Calculated properties

SevenNet-l3i5 (machine-learned potential) run on Cs3CuF6 (space group P-1), at 2 GPa (remark: doubtful) finished: lowest optical phonon at the zone centre (negative if imaginary) = 51.15 cm⁻¹
SevenNet-0 (machine-learned potential) run on Cu5SnSi (space group P4/mmm, tetragonal) finished: volume = 14 Å³/atom
PET-OMat-S (machine-learned potential) run on TiRuNiAl (space group F-43m, cubic) finished: formation energy = -0.7 eV/atom
GGA-PBEsol run on AsVO4 (space group I41/amd, tetragonal) finished: lowest optical phonon at the zone centre (negative if imaginary) = -227.1 cm⁻¹, mean electronic relative permittivity = 8.258, long-wavelength refractive index (mean over directions) = 2.874
r²SCAN run on Sn3Si6C (space group Imm2, orthorhombic), pressurized to 4 GPa finished: volume = 21 Å³/atom
r²SCAN run on Cr3PtN (space group Pm-3m) (remark: not the ground state; doubtful) finished: density of states within about 0.2 eV of the Fermi level = 1.379 states/eV per atom
r²SCAN run on Bi2O2Se (bismuth oxyselenide) (space group I4/mmm, tetragonal) finished: bulk modulus = 87 GPa
PET-OMat-S (machine-learned potential) run on OsPdBi (space group F-43m) finished: shear modulus (Hill average) = 31.53 GPa, Young's modulus (Hill average) = 87.57 GPa, elastic constant C11 = 167.3 GPa, elastic constant C12 = 113.0 GPa, elastic constant C44 = 34.83 GPa, Poisson's ratio (Hill average) = 0.389
GGA-PBEsol run on CaAgInSe3 (space group Cm, monoclinic) finished: formation energy = -0.8 eV/atom
GGA-PBEsol run on Fe5Pt (space group Cmmm, orthorhombic) finished: volume = 12 Å³/atom
r²SCAN run on TiMoGe (space group Pmm2, orthorhombic) (remark: doubtful) finished: Drude plasma energy (mean over directions) = 1.796 eV
AM05 run on Pt2Ni4Al3Ge3 (space group I4/mmm, tetragonal) finished: volume = 13 Å³/atom